Calculated properties

Formula	Symmetry	Functional	Remark	Mixing energy relative to Pt7Cu2 and Pt7Zn2 in the P-31m structure [meV per atom]
CuPt7Zn	P312, #149	WC	doubtful: it includes the strain energy of another functional's geometry	-13.47